Q: What does r²SCAN give for an O atom (bonded to 2 In and 2 Zn; 3.37 Å from the defect) at an O vacancy (charge 0; the missing O was bonded to 2 In and 1 Zn; nearest metals In at 1.7 Å, Zn at 1.7 Å, In at 1.8 Å, Zn at 3.4 Å and Zn at 3.5 Å) in amorphous InZnO_x (In/Zn = 1/1) (remark: not checked against measurements; a learned potential made the glass; with the core hole its sign may differ)?
A: The initial-state contribution to the O 1s binding energy shift from the average over O atoms in the defect-free film is -0.22 eV and the initial-state O 1s core-level binding energy shift relative to the same atom in the defect-free structure is -0.08 eV.

Task: estimate the r²SCAN result for an O atom (bonded to 2 In and 1 Ga; 3.21 Å from the defect) at interstitial H (charge -1; as H on metal; nearest metals Ga at 1.6 Å, Ga at 2.0 Å, Ga at 2.8 Å, Zn at 3.3 Å and In at 3.4 Å) in InGaZnO₄ (amorphous, low density, 4.75 g/cm³) (remark: not checked against measurements; a learned potential made the glass; usually not the lowest form at this charge; without the cell's charged background, about 0.2 eV higher per unit of positive charge; with the core hole its sign may differ).
Answer: initial-state contribution to the O 1s binding energy shift from the average over O atoms in the defect-free film -0.34 eV and initial-state O 1s core-level binding energy shift relative to the same atom in the defect-free structure -0.10 eV

Task: estimate the r²SCAN result for an O atom (bonded to 3 In and 1 Zn; 3.35 Å from the defect) at an O vacancy holding one H (charge +1; as H on metal; the missing O was bonded to 3 In and 1 Zn; nearest metals In at 2.1 Å, In at 2.2 Å, Zn at 2.4 Å, In at 2.8 Å and In at 3.4 Å) in a-In–Ga–Zn–O with cation ratio In:Ga:Zn = 10:1:1 (remark: not checked against measurements; a learned potential made the glass; without the cell's charged background, about 0.2 eV higher per unit of positive charge; with the core hole its sign may differ).
Answer: initial-state contribution to the O 1s binding energy shift from the average over O atoms in the defect-free film -0.04 eV and initial-state O 1s core-level binding energy shift relative to the same atom in the defect-free structure -0.21 eV

Task: estimate the r²SCAN result for an O atom (bonded to 3 Ga; 3.14 Å from the defect) at an O vacancy holding one H (charge +1; as H on metal; the missing O was bonded to 1 In and 2 Ga; nearest metals Ga at 1.9 Å, In at 2.5 Å, Ga at 2.9 Å, Ga at 2.9 Å and Ga at 3.3 Å) in a-In–Ga–Zn–O with cation ratio In:Ga:Zn = 1:4:1 (remark: not checked against measurements; a learned potential made the glass; without the cell's charged background, about 0.2 eV higher per unit of positive charge; with the core hole its sign may differ).
Answer: initial-state contribution to the O 1s binding energy shift from the average over O atoms in the defect-free film -0.48 eV and initial-state O 1s core-level binding energy shift relative to the same atom in the defect-free structure 0.28 eV

Task: estimate the r²SCAN result for an O atom (bonded to 2 In and 1 Ga; to 2 In and 2 Ga without the defect; 2.04 Å from the defect) at an O vacancy (charge +2; the missing O was bonded to 2 In, 1 Ga and 1 Zn; nearest metals Zn at 2.0 Å, In at 2.3 Å, In at 2.4 Å, Ga at 2.5 Å and Ga at 2.7 Å) in amorphous In-Ga-Zn oxide (In:Ga:Zn = 4:2:3) (remark: not checked against measurements; a learned potential made the glass; without the cell's charged background, about 0.2 eV higher per unit of positive charge; with the core hole its sign may differ).
Answer: initial-state contribution to the O 1s binding energy shift from the average over O atoms in the defect-free film 0.13 eV and initial-state O 1s core-level binding energy shift relative to the same atom in the defect-free structure 0.23 eV

Task: estimate the r²SCAN result for an O atom (bonded to 1 In and 2 Zn; 2.66 Å from the defect) at interstitial H (charge -1; as H on metal; nearest metals In at 1.8 Å, Zn at 1.8 Å, In at 3.0 Å, Zn at 3.1 Å and Zn at 3.2 Å) in a-In–Ga–Zn–O with cation ratio In:Ga:Zn = 2:1:2 (remark: not checked against measurements; a learned potential made the glass; usually not the lowest form at this charge; without the cell's charged background, about 0.2 eV higher per unit of positive charge; with the core hole its sign may differ).
Answer: initial-state contribution to the O 1s binding energy shift from the average over O atoms in the defect-free film -0.43 eV and initial-state O 1s core-level binding energy shift relative to the same atom in the defect-free structure 0.14 eV

Task: estimate the r²SCAN result for an O atom (bonded to 1 In, 1 Ga and 2 Zn; to 2 In and 2 Zn without the defect; 2.79 Å from the defect) at an O vacancy (charge +2; the missing O was bonded to 1 In and 2 Zn; nearest metals Zn at 2.2 Å, Zn at 2.3 Å, In at 2.4 Å, Zn at 3.1 Å and In at 3.1 Å) in a-In–Ga–Zn–O with cation ratio In:Ga:Zn = 2:1:3 (remark: not checked against measurements; a learned potential made the glass; without the cell's charged background, about 0.2 eV higher per unit of positive charge; with the core hole its sign may differ).
Answer: initial-state contribution to the O 1s binding energy shift from the average over O atoms in the defect-free film -0.37 eV and initial-state O 1s core-level binding energy shift relative to the same atom in the defect-free structure 0.31 eV

Q: What does r²SCAN give for an O atom (bonded to 3 In and 1 Zn; 3.80 Å from the defect) at interstitial H (charge -1; as a hydroxyl; nearest metals Ga at 2.4 Å, In at 2.5 Å, In at 2.6 Å, Zn at 2.7 Å and In at 3.0 Å) in a-In–Ga–Zn–O with cation ratio In:Ga:Zn = 2:1:1 (remark: not checked against measurements; a learned potential made the glass; it may ionize in a larger cell; metals trap two of the electrons, and in HSE06 such forms are almost never as stable as charge +1; without the cell's charged background, about 0.2 eV higher per unit of positive charge; with the core hole its sign may differ)?
A: The initial-state contribution to the O 1s binding energy shift from the average over O atoms in the defect-free film is -0.24 eV and the initial-state O 1s core-level binding energy shift relative to the same atom in the defect-free structure is -0.48 eV.

Task: estimate the r²SCAN result for an O atom (bonded to 3 Zn; 3.88 Å from the defect) at an O vacancy (charge +2; the missing O was bonded to 4 Zn; nearest metals Zn at 1.9 Å, Zn at 2.3 Å, Zn at 2.3 Å, Zn at 2.6 Å and Zn at 3.1 Å) in amorphous In-Zn oxide (In:Zn = 1:5) (remark: not checked against measurements; a learned potential made the glass; without the cell's charged background, about 0.2 eV higher per unit of positive charge; with the core hole its sign may differ).
Answer: initial-state contribution to the O 1s binding energy shift from the average over O atoms in the defect-free film -0.70 eV and initial-state O 1s core-level binding energy shift relative to the same atom in the defect-free structure -0.22 eV

Task: estimate the r²SCAN result for an O atom (bonded to 1 Ga and 2 Zn; 3.19 Å from the defect) at interstitial H (charge +1; as a hydroxyl; nearest metals Ga at 2.4 Å, Zn at 2.5 Å, Zn at 2.6 Å, Zn at 3.1 Å and Ga at 3.2 Å) in amorphous In-Ga-Zn oxide (In:Ga:Zn = 5:1:3) (remark: not checked against measurements; a learned potential made the glass; includes a lasting rearrangement of the glass; without the cell's charged background, about 0.2 eV higher per unit of positive charge; with the core hole its sign may differ).
Answer: initial-state contribution to the O 1s binding energy shift from the average over O atoms in the defect-free film 0.39 eV and initial-state O 1s core-level binding energy shift relative to the same atom in the defect-free structure -0.01 eV

Task: estimate the r²SCAN result for an O atom (neighbours Ga at 1.82 Å (which has 3 O), Zn at 1.93 Å (4 O), In at 2.08 Å (5 O); 2.62 Å from the defect) at an O vacancy holding one H (charge +1; as H on metal; the missing O was bonded to 1 In and 2 Ga; nearest metals Ga at 1.8 Å, In at 1.9 Å, Ga at 2.2 Å, Ga at 3.6 Å and Ga at 3.7 Å) in a-In–Ga–Zn–O with cation ratio In:Ga:Zn = 1:2:1 (remark: not checked against measurements; a learned potential made the glass; includes a lasting rearrangement of the glass; without the cell's charged background, about 0.2 eV higher per unit of positive charge; with the core hole its sign may differ).
Answer: initial-state contribution to the O 1s binding energy shift from the average over O atoms in the defect-free film -0.17 eV and initial-state O 1s core-level binding energy shift relative to the same atom in the defect-free structure -0.58 eV

Q: What does r²SCAN give for an O atom (bonded to 1 In, 1 Ga and 1 Zn; 3.05 Å from the defect) at an O vacancy holding one H (charge +1; as H on metal; the missing O was bonded to 2 In and 2 Zn; nearest metals Zn at 1.9 Å, In at 2.0 Å, In at 2.2 Å, Zn at 2.4 Å and Zn at 3.0 Å) in amorphous In-Ga-Zn oxide (In:Ga:Zn = 5:1:6) (remark: not checked against measurements; a learned potential made the glass; without the cell's charged background, about 0.2 eV higher per unit of positive charge; with the core hole its sign may differ)?
A: The initial-state contribution to the O 1s binding energy shift from the average over O atoms in the defect-free film is -0.26 eV and the initial-state O 1s core-level binding energy shift relative to the same atom in the defect-free structure is 0.08 eV.

Task: estimate the r²SCAN result for an O atom (neighbours Ga at 1.92 Å (which has 4 O), Ga at 2.02 Å (4 O), In at 2.32 Å (6 O), In at 2.41 Å (7 O); 2.63 Å from the defect) at an O vacancy holding one H (charge +1; as H on metal; the missing O was bonded to 1 In and 2 Ga; nearest metals Ga at 2.1 Å, Ga at 2.5 Å, In at 3.1 Å, Ga at 3.2 Å and Ga at 3.6 Å) in amorphous InGaO_x (In/Ga = 2/1) (remark: not checked against measurements; a learned potential made the glass; without the cell's charged background, about 0.2 eV higher per unit of positive charge; with the core hole its sign may differ).
Answer: initial-state contribution to the O 1s binding energy shift from the average over O atoms in the defect-free film 0.35 eV and initial-state O 1s core-level binding energy shift relative to the same atom in the defect-free structure 1.19 eV

Task: estimate the r²SCAN result for an O atom (bonded to 3 In and 1 Ga; 2.87 Å from the defect) at an O vacancy holding one H (charge -1; as H on metal; the missing O was bonded to 3 In; nearest metals In at 1.8 Å, In at 1.9 Å, In at 2.1 Å, Ga at 3.5 Å and In at 3.7 Å) in amorphous In-Ga-Zn oxide (In:Ga:Zn = 3:1:1) (remark: not checked against measurements; a learned potential made the glass; it may ionize in a larger cell; metals trap two of the electrons, and in HSE06 such forms are almost never as stable as charge +1; without the cell's charged background, about 0.2 eV higher per unit of positive charge; with the core hole its sign may differ).
Answer: initial-state contribution to the O 1s binding energy shift from the average over O atoms in the defect-free film 0.26 eV and initial-state O 1s core-level binding energy shift relative to the same atom in the defect-free structure 0.02 eV

Task: estimate the r²SCAN result for an O atom (neighbours Ga at 1.89 Å (which has 4 O), In at 2.12 Å (6 O), In at 2.31 Å (5 O)) in a-In–Ga–Zn–O with cation ratio In:Ga:Zn = 2:2:1 (non-defective cell, melt-quench realization 1) (remark: not checked against measurements; a learned potential made the glass).
Answer: initial-state contribution to the O 1s binding energy shift from the average over O atoms in the defect-free film 0.52 eV

Q: What does r²SCAN give for an O atom (bonded to 1 In and 3 Zn; 3.30 Å from the defect) at an O vacancy (charge 0; the missing O was bonded to 2 Ga and 1 Zn; nearest metals Ga at 1.3 Å, Ga at 1.7 Å, Zn at 2.3 Å, Ga at 3.1 Å and Zn at 3.1 Å) in a-In–Ga–Zn–O with cation ratio In:Ga:Zn = 1:3:6 (remark: not checked against measurements; a learned potential made the glass; with the core hole its sign may differ)?
A: The initial-state contribution to the O 1s binding energy shift from the average over O atoms in the defect-free film is 0.22 eV and the initial-state O 1s core-level binding energy shift relative to the same atom in the defect-free structure is 0.09 eV.

Q: What does r²SCAN give for an O atom (bonded to 1 Ga and 3 Zn; 3.97 Å from the defect) at interstitial H (charge -1; as H on metal; nearest metals In at 1.8 Å, Ga at 2.4 Å, Zn at 2.6 Å, Zn at 2.7 Å and Ga at 3.3 Å) in a-In–Ga–Zn–O with cation ratio In:Ga:Zn = 1:1:4 (remark: not checked against measurements; a learned potential made the glass; usually not the lowest form at this charge; without the cell's charged background, about 0.2 eV higher per unit of positive charge; with the core hole its sign may differ)?
A: The initial-state contribution to the O 1s binding energy shift from the average over O atoms in the defect-free film is 0.27 eV and the initial-state O 1s core-level binding energy shift relative to the same atom in the defect-free structure is 0.01 eV.

Q: What does r²SCAN give for an O atom (bonded to 1 Ga and 3 Zn; 2.75 Å from the defect) at interstitial H (charge +1; as a hydroxyl; nearest metals Zn at 2.3 Å, Ga at 2.4 Å, Zn at 2.7 Å, In at 2.8 Å and Ga at 2.9 Å) in amorphous In-Ga-Zn oxide (In:Ga:Zn = 3:1:2) (remark: not checked against measurements; a learned potential made the glass; without the cell's charged background, about 0.2 eV higher per unit of positive charge; with the core hole its sign may differ)?
A: The initial-state contribution to the O 1s binding energy shift from the average over O atoms in the defect-free film is -0.50 eV and the initial-state O 1s core-level binding energy shift relative to the same atom in the defect-free structure is 0.18 eV.

Task: estimate the r²SCAN result for an O atom (bonded to 2 Ga and 1 Zn; 2.51 Å from the defect) at an O vacancy (charge 0; the missing O was bonded to 3 Ga; nearest metals Ga at 1.6 Å, Ga at 1.7 Å, Ga at 2.4 Å, Ga at 2.8 Å and Zn at 3.1 Å) in amorphous GaZnO_x (Ga/Zn = 2/1) (remark: not checked against measurements; a learned potential made the glass; includes a lasting rearrangement of the glass; with the core hole its sign may differ).
Answer: initial-state contribution to the O 1s binding energy shift from the average over O atoms in the defect-free film 0.07 eV and initial-state O 1s core-level binding energy shift relative to the same atom in the defect-free structure -0.17 eV

Q: What does r²SCAN give for an O atom (bonded to 4 In; 3.77 Å from the defect) at interstitial H (charge +1; as a hydroxyl; nearest metals In at 2.6 Å, In at 2.6 Å, In at 2.8 Å, In at 2.8 Å and In at 3.5 Å) in amorphous In₂O₃ (remark: not checked against measurements; a learned potential made the glass; without the cell's charged background, about 0.2 eV higher per unit of positive charge; with the core hole its sign may differ)?
A: The initial-state contribution to the O 1s binding energy shift from the average over O atoms in the defect-free film is 0.41 eV and the initial-state O 1s core-level binding energy shift relative to the same atom in the defect-free structure is 0.06 eV.

Q: What does r²SCAN give for an O atom (of a hydroxyl; neighbours In at 2.16 Å (which has 6 O), In at 2.30 Å (6 O); H at 0.984 Å; 0.98 Å from the defect) at interstitial H (charge -1; as a hydroxyl; nearest metals Zn at 2.2 Å, In at 2.6 Å, Zn at 2.9 Å, In at 3.1 Å and In at 3.1 Å) in amorphous In-Zn oxide (In:Zn = 2:1) (remark: not checked against measurements; a learned potential made the glass; the structure isn't a minimum in HSE06; it may ionize in a larger cell; metals trap two of the electrons, and in HSE06 such forms are almost never as stable as charge +1; includes a lasting rearrangement of the glass; without the cell's charged background, about 0.2 eV higher per unit of positive charge; with the core hole its sign may differ)?
A: The initial-state contribution to the O 1s binding energy shift from the average over O atoms in the defect-free film is 0.57 eV and the initial-state O 1s core-level binding energy shift relative to the same atom in the defect-free structure is 0.42 eV.

Task: estimate the r²SCAN result for an O atom (bonded to 2 Ga and 1 Zn; to 1 Ga and 2 Zn without the defect; 3.46 Å from the defect) at an O vacancy (charge +2; the missing O was bonded to 1 Ga and 3 Zn; nearest metals Ga at 2.5 Å, Zn at 2.6 Å, Zn at 2.7 Å, Zn at 2.8 Å and Ga at 3.6 Å) in amorphous Ga-Zn oxide (Ga:Zn = 1:1) (remark: not checked against measurements; a learned potential made the glass; includes a lasting rearrangement of the glass; without the cell's charged background, about 0.2 eV higher per unit of positive charge; with the core hole its sign may differ).
Answer: initial-state contribution to the O 1s binding energy shift from the average over O atoms in the defect-free film 0.43 eV and initial-state O 1s core-level binding energy shift relative to the same atom in the defect-free structure 0.96 eV

Q: What does r²SCAN give for an O atom (bonded to 2 In and 2 Zn; 3.03 Å from the defect) at interstitial H (charge +1; as a hydroxyl; nearest metals Ga at 2.4 Å, Zn at 2.5 Å, Zn at 2.6 Å, Zn at 2.8 Å and Ga at 2.9 Å) in amorphous In-Ga-Zn oxide (In:Ga:Zn = 1:1:2) (remark: not checked against measurements; a learned potential made the glass; without the cell's charged background, about 0.2 eV higher per unit of positive charge; with the core hole its sign may differ)?
A: The initial-state contribution to the O 1s binding energy shift from the average over O atoms in the defect-free film is 0.54 eV and the initial-state O 1s core-level binding energy shift relative to the same atom in the defect-free structure is 0.09 eV.

Q: What does r²SCAN give for an O atom (bonded to 1 In, 1 Ga and 1 Zn; 3.75 Å from the defect) at an O vacancy (charge +2; the missing O was bonded to 3 Ga; nearest metals Ga at 2.3 Å, Ga at 2.6 Å, Ga at 2.8 Å, Ga at 2.8 Å and Zn at 2.9 Å) in a-In–Ga–Zn–O with cation ratio In:Ga:Zn = 1:3:2 (remark: not checked against measurements; a learned potential made the glass; without the cell's charged background, about 0.2 eV higher per unit of positive charge; with the core hole its sign may differ)?
A: The initial-state contribution to the O 1s binding energy shift from the average over O atoms in the defect-free film is -0.02 eV and the initial-state O 1s core-level binding energy shift relative to the same atom in the defect-free structure is 0.13 eV.

Q: What does r²SCAN give for an O atom (bonded to 3 In; to 3 In and 1 Ga without the defect; 2.72 Å from the defect) at an O vacancy holding one H (charge +1; as H on metal; the missing O was bonded to 1 In and 2 Ga; nearest metals Ga at 1.8 Å, In at 2.3 Å, Ga at 2.7 Å, In at 3.6 Å and In at 3.6 Å) in amorphous In-Ga-Zn oxide (In:Ga:Zn = 4:1:1) (remark: not checked against measurements; a learned potential made the glass; without the cell's charged background, about 0.2 eV higher per unit of positive charge; with the core hole its sign may differ)?
A: The initial-state contribution to the O 1s binding energy shift from the average over O atoms in the defect-free film is -0.15 eV and the initial-state O 1s core-level binding energy shift relative to the same atom in the defect-free structure is 0.10 eV.

Task: estimate the r²SCAN result for an O atom (bonded to 2 In, 1 Ga and 1 Zn; to 1 In, 1 Ga and 1 Zn without the defect; 3.63 Å from the defect) at an O vacancy holding one H (charge +1; as H on metal; the missing O was bonded to 1 In, 2 Ga and 1 Zn; nearest metals Ga at 2.0 Å, Ga at 2.2 Å, Zn at 2.2 Å, In at 2.6 Å and Ga at 2.9 Å) in a-In–Ga–Zn–O with cation ratio In:Ga:Zn = 2:3:1 (remark: not checked against measurements; a learned potential made the glass; includes a lasting rearrangement of the glass; without the cell's charged background, about 0.2 eV higher per unit of positive charge; with the core hole its sign may differ).
Answer: initial-state contribution to the O 1s binding energy shift from the average over O atoms in the defect-free film -0.02 eV and initial-state O 1s core-level binding energy shift relative to the same atom in the defect-free structure -0.01 eV

Q: What does r²SCAN give for an O atom (bonded to 3 Ga; 2.88 Å from the defect) at interstitial H (charge -1; as H on metal; nearest metals Ga at 1.6 Å, Ga at 2.6 Å, Ga at 3.1 Å, Ga at 3.2 Å and Ga at 3.3 Å) in amorphous InGaO_x (In/Ga = 1/5) (remark: not checked against measurements; a learned potential made the glass; usually not the lowest form at this charge; without the cell's charged background, about 0.2 eV higher per unit of positive charge; with the core hole its sign may differ)?
A: The initial-state contribution to the O 1s binding energy shift from the average over O atoms in the defect-free film is -0.18 eV and the initial-state O 1s core-level binding energy shift relative to the same atom in the defect-free structure is -0.02 eV.

Task: estimate the r²SCAN result for an O atom (bonded to 4 Ga; 3.38 Å from the defect) at interstitial H (charge -1; as a hydroxyl; nearest metals Ga at 2.4 Å, Ga at 2.6 Å, Ga at 2.7 Å, Ga at 2.8 Å and Ga at 2.9 Å) in amorphous Ga₂O₃ (remark: not checked against measurements; a learned potential made the glass; metals trap two of the electrons, and in HSE06 such forms are almost never as stable as charge +1; includes a lasting rearrangement of the glass; without the cell's charged background, about 0.2 eV higher per unit of positive charge; with the core hole its sign may differ).
Answer: initial-state contribution to the O 1s binding energy shift from the average over O atoms in the defect-free film 0.14 eV and initial-state O 1s core-level binding energy shift relative to the same atom in the defect-free structure -0.40 eV

Q: What does r²SCAN give for an O atom (bonded to 3 In and 1 Ga; 3.06 Å from the defect) at an O vacancy holding one H (charge -1; as H on metal; the missing O was bonded to 1 In and 2 Ga; nearest metals Ga at 1.7 Å, Ga at 1.9 Å, In at 2.0 Å, In at 3.2 Å and Ga at 3.2 Å) in amorphous In-Ga oxide (In:Ga = 3:1) (remark: not checked against measurements; a learned potential made the glass; it may ionize in a larger cell; metals trap two of the electrons, and in HSE06 such forms are almost never as stable as charge +1; without the cell's charged background, about 0.2 eV higher per unit of positive charge; with the core hole its sign may differ)?
A: The initial-state contribution to the O 1s binding energy shift from the average over O atoms in the defect-free film is 0.42 eV and the initial-state O 1s core-level binding energy shift relative to the same atom in the defect-free structure is -0.31 eV.

Q: What does r²SCAN give for an O atom (bonded to 1 In and 3 Zn; 3.33 Å from the defect) at an O vacancy holding two H (charge +2; as one H on metal and a hydroxyl; the missing O was bonded to 2 In and 2 Zn; nearest metals Zn at 1.9 Å, In at 2.0 Å, In at 2.3 Å, Zn at 3.0 Å and Zn at 3.5 Å) in amorphous In-Zn oxide (In:Zn = 1:2) (remark: not checked against measurements; a learned potential made the glass; without the cell's charged background, about 0.2 eV higher per unit of positive charge; with the core hole its sign may differ)?
A: The initial-state contribution to the O 1s binding energy shift from the average over O atoms in the defect-free film is 0.27 eV and the initial-state O 1s core-level binding energy shift relative to the same atom in the defect-free structure is 0.17 eV.